1. Ag2GeS3 in Imm2, No. 44: WC density of states N(E) averaged over approximately EF ± 0.4 eV 0.127 states/eV per atom
2. Zr2ScFe2Cu in I4mm, +3.6% biaxial strain in the (110) plane, other dimensions held: GGA-PBEsol density of states N(E) averaged over approximately EF ± 0.4 eV 0.798 states/eV per atom, energy relative to the unstrained structure 36.47 meV/atom, direction-averaged in-plane stress σip (positive for tension) 9.905 GPa
3. Y5ScNi2Zn4 in C2/m, No. 12, +3% biaxial strain in the (001) plane, other dimensions held: optB88-vdW density of states N(E) averaged over approximately EF ± 0.4 eV 0.775 states/eV per atom
4. C6H12AgN2O8 in P-1, +2.4% biaxial strain in the (001) plane, other dimensions held: rVV10 density of states N(E) averaged over approximately EF ± 0.4 eV 0.097 states/eV per atom, energy relative to the unstrained structure 1.542 meV/atom, direction-averaged in-plane stress σip (positive for tension) 1.040 GPa
5. Au2GaS3 in Cc: GGA-PBEsol density of states N(E) averaged over approximately EF ± 0.4 eV 0.263 states/eV per atom
6. Fe7Si2O12 in C2/c, No. 15: PBEsol+SOC density of states N(E) averaged over approximately EF ± 0.4 eV 0.686 states/eV per atom, maximum atom-resolved spin moment 3.585 μ_B, maximum magnitude of the site-projected orbital moment 0.061 μ_B
7. RuIr3O8 in Immm, No. 71, -2% biaxial strain in the (100) plane: r²SCAN density of states N(E) averaged over approximately EF ± 0.4 eV 0.444 states/eV per atom, energy relative to the unstrained structure 13.85 meV/atom, direction-averaged in-plane stress σip (positive for tension) -10.40 GPa
8. Co4CuSe8 in F-43m, -1.2% uniaxial strain along [001]: vdW-DF3-opt1 density of states N(E) averaged over approximately EF ± 0.4 eV 0.531 states/eV per atom, energy relative to the unstrained structure 0.604 meV/atom, tension-positive uniaxial stress -0.767 GPa
9. YZnAl in P6_3/mmc, No. 194, on the lattice of YZnSn: r2SCAN+SOC density of states N(E) averaged over approximately EF ± 0.4 eV 0.601 states/eV per atom
10. W3TaS2Se4Te2 in P3m1, No. 156: rev-vdW-DF2 density of states N(E) averaged over approximately EF ± 0.4 eV 0.212 states/eV per atom
11. Pd5Ga in Pmmn, No. 59: HSE density of states N(E) averaged over approximately EF ± 0.4 eV 0.615 states/eV per atom
12. Ga3Al3N5P in Pmm2, No. 25, -1% uniaxial strain along [010]: DFT-LDA density of states N(E) averaged over approximately EF ± 0.4 eV 0.044 states/eV per atom